Calculated properties

| compound | case | functional | remark | lower bound on log10 of the ratio of the uptake rate on H-terminated Ge to that on SiO2 at 400 °C | lower bound on log10 of the ratio of the uptake rate on H-terminated Ge to that on SiO2 at 500 °C | lower bound on log10 of the ratio of the uptake rate on H-terminated Ge to that on SiO2 at 600 °C |
|---|---|---|---|---|---|---|
| 2×1 reconstruction of Ge(100) saturated with one H per dimer atom, compared against amorphous SiO2 carrying 4.1 OH per nm² | initial uptake of PCl3 with no inhibitor, p_precursor = 10 Pa | transition-state theory on optB88-vdW//r2SCAN+rVV10 (no better than guessing on published processes) | r2SCAN+rVV10 missed its lab check on sticking probabilities; first steps on ideal surfaces, not a film's selectivity; one patch of a glass that a learned potential made; the limits are for a further step that takes 1 s or no time; the slab has a lower form; this approach missed its lab check on selectivity; uptake on H-terminated Ge is rough | -4.6 | -5.7 | -6.5 |